At the rev-vdW-DF2 level, Ti7Br16 (space group Pnnm) (remark: has imaginary modes; open d shells are described poorly without a U) shows a shortest Br-Ti interatomic distance of 2.493 Å and a d_min(Ti-Ti) of 2.864 Å.